Within Tersoff (force field), Si7C [P-43m, #215] (uniaxial [001] strain of +3%) is found to have a ΔE vs. the undeformed cell of 5.799 meV atom⁻¹ and a stress along the uniaxial loading direction (positive for tension) of 3.716 GPa.